Calculated properties

| Crystal | Case | Functional | Remark | ΔE_vac relative to the adsorbate-free surface [eV] |
|---|---|---|---|---|
| bare monoclinic-phase HfO2 (-111) substrate | intact adsorbed SiH3(NiPr2), at a coverage of 0.76/nm² | r2SCAN on r2SCAN+rVV10 geometries | at best metastable, as a reacted form is lower | -0.30 |